Y4AgSeS2 [P2/m], neutral Ag-on-Se antisite, 32-atom cell by HSE06 hybrid DFT → density of states N(E) averaged over approximately EF ± 0.4 eV 0.438 states/eV per atom
Au₃InSbBi [P2₁/m, #11], (010) face, 6.1 Å slab by r2SCAN meta-GGA (remark: doubtful) → density of states N(E) averaged over approximately EF ± 0.2 eV 0.342 states/eV per atom
InAlAsSb [Pmmn], (100) surface, 22.5 Å film by DFT-LDA (remark: doubtful) → density of states N(E) averaged over approximately EF ± 0.2 eV 0.372 states/eV per atom
Sc5Pt4Ga [P4/mmm], (110) surface, 4.6 Å film by vdW-DF-C09 (remark: doubtful: it includes the strain energy of another functional's geometry) → surface formation energy 1.67 J/m^2
Mg₂Zn₃S₄Se [Imm2, #44] by HISS (remark: doubtful) → harmonic average of the effective mass of holes over crystal directions 0.583 m_e
Zr₂PtSi₂ [C2/m, #12], point defect Ti_Zr, on 1 of 14 sublattice sites by r2SCAN+SOC (remark: doubtful: it includes the strain energy of another functional's geometry) → substitutional energy 0.73 eV
TiIr3 [P63/mmc], (0001) surface, 8.8 Å film by PET-MAD-S 1.6 (machine-learned potential) → surface formation energy 2.81 J/m^2
Sb4S3Te3 [P1], Ge substituting for Sb (next to 2 S), 1 in 12 by r2SCAN meta-GGA (remark: doubtful: it relaxed to a cell whose proportions differ from the given one's by over 8%) → theoretical max. energy gap near EF 1.074 eV, theoretical energy of the lowest unoccupied state relative to the highest occupied state 0.000 eV
NaCrSe₂ [R3m, #160], (112̄0) face, 3.7 Å slab by r2SCAN meta-GGA → surface formation energy 0.53 J/m^2
ScZrSnC [P6̄m2, #187], (112̄0) face, 5.0 Å slab by DFT-LDA (remark: doubtful: it includes the strain energy of another functional's geometry) → surface formation energy 2.06 J/m^2
Co₅Ge₃ [P6₃/mcm, #193], point defect Pb_Ge, on 1 of 12 sublattice sites by optPBE-vdW (remark: doubtful: it includes the strain energy of another functional's geometry) → substitutional energy 2.21 eV
InGaSb₂ [Pmn2₁, #31], (100) face, 11.1 Å slab by DFT (PBEsol) → ionization energy 4.51 eV
K₂Na₂SeTe [P4mm, #99], point defect Rb_Na, on 1 of 8 sublattice sites by HSE06 hybrid DFT → theoretical max. energy gap near EF 2.566 eV, theoretical energy of the lowest unoccupied state relative to the highest occupied state 2.566 eV
SmCoGe [Pnma, #62], (100) face, 10.9 Å slab by DFT (PBEsol) → surface formation energy 1.43 J/m^2
Sc₅As₄S [I4/m, #87], point defect P_As, on 1 of 16 sublattice sites by DFT (PBEsol) → substitutional energy -0.31 eV
Ni6SnTeSe [I4mm], (100) surface, 3.7 Å film by r2SCAN meta-GGA → surface formation energy 1.28 J/m^2